Computed values

Calculations on S on O's site in HfZrO4 (Pc) (on the O site with 1 Hf + 2 Zr neighbours at a mean 2.11 Å, net spin 0 μB at charge 0 and 1 μB at charge -1, in a metastable form at charge 0) with DD-r²SCAN (remark: the host also self-traps holes; such values missed their lab check) yield a 0 K emission peak width (FWHM) for capture of a VBM hole by the -1 charge state of 0.54 eV.
With r2SCAN, we obtain for Sn diffusion along the coincidence interface of Mo(110) with Ti-terminated TiN(111) (matched at 14:13 surface cells, rotated by 0.8°, TiN strained by 0.2% and -2.7%) (remark: this method missed its lab check; an idealized interface) a diffusion barrier of the Sn_MoV_Mo pair along [-111] of 1.89 eV and a diffusion barrier of the Sn_MoV_Mo pair along [1-12] of 1.89 eV.
Calculations on a zinc-on-lanthanum substitution in hexagonal lanthanum(III) oxide (#164) (charge +2, spin 3/2, about C3v symmetry, nucleus: La with 7 O at 2.35 to 2.80 Å, 2.77 Å from the atom with the most spin, mean of 6 alike) with r²SCAN on HSE06 geometries (remark: a lower, rearranged state exists; the ground state is unsure) yield a spin-up minus spin-down electron count in the atom's Voronoi cell of -0.006 electrons.
With binary-encounter-Bethe (BEB) theory on G0W0 levels//ωB97X-D3(BJ), we obtain for gaseous GeCl2(PMe3) (name: dichloro(trimethylphosphine)germanium) (remark: this method missed its lab check) a maximum total electron-impact ionization cross section of 24.6 Å².
With PBEsol ΔSCF on r²SCAN+rVV10 geometries, we obtain for a C atom (in C2H5; bonded to 2 H and C, and to O of the surface) of reacted ZnEt2 (split into C2H5Zn (on Cu and O) and C2H5O (with O from the slab, with no bond to the surface)) on clean Cu₂O(111) slab (at a coverage of 0.81/nm²) (remark: its lab check passed, but had no case like this; another termination may be more stable; the surface is metastable, as it has a lower form; includes a rearrangement of the slab; other products may be lower; less sure, as electrons probably drifted into a level that the hole pulls down) a C 1s binding energy (referenced to the vacuum level of the adsorbate-free surface, calibrated to one measured line) of 291.27 eV.
With r²SCAN+rVV10, we obtain for the etch step (*C)3CH + H2O(g) → (*C)2CH(OH) + *CH (H2O breaking the C-C back bond) on diamond(111), with one H on each top C atom (0.88 nm² cell) a μ⊥(TS) − μ⊥(initial surface) per cell, positive toward the vacuum of -0.42 e Å and a dipole change Δμ per cell along the outward surface normal (adsorbed-product state minus starting surface) of -0.18 e Å.
Calculations on an arsenic-on-sulfur substitution in Zn₄SeS₃ (#215) (chemically ordered alloy, growth conditions giving the lowest formation energy, Δμ(As) = -0.22 eV, Δμ(S) = -1.75 eV with respect to elemental As and S) with r²SCAN with HSE06 band edges (remark: not checked against measurements) yield a formation energy at the VBM for charge state +3 of 1.22 eV, a formation energy at the VBM for charge state +2 of 0.77 eV, a formation energy at the VBM for charge state +1 of 0.65 eV, a formation energy at the VBM for charge state -1 of 2.20 eV and a formation energy with the Fermi level at midgap of 0.69 eV.
Calculations on an H atom (neighbours Zn at 1.53 Å (which has 3 O); nearest O at 2.81 and 2.86 Å) at an O vacancy holding two H (charge 0; as two H on metals; the missing O was bonded to 1 Ga and 3 Zn; nearest metals Ga at 1.8 Å, Zn at 2.1 Å, Zn at 2.2 Å, Zn at 3.1 Å and Zn at 3.2 Å) in amorphous gallium-zinc oxide (1:2 Ga:Zn) with LAK on r²SCAN geometries (remark: such values missed their lab check, which had only other elements; a learned potential made the glass; includes a lasting rearrangement of the glass) yield a nuclear quadrupole coupling constant C_Q of ²H of 0.074 MHz and a quadrupole asymmetry parameter η of 0.04.